DFT results

When CoAu2AgIn (P3m1) is calculated with PET-OMat-S (machine-learned potential), the G_VRH is 15.56 GPa, the Hill-averaged Young's modulus is 44.13 GPa, the elastic constant C11 is 114.7 GPa, the elastic constant C12 is 93.60 GPa, the elastic constant C13 is 64.00 GPa and the elastic constant C33 is 135.7 GPa.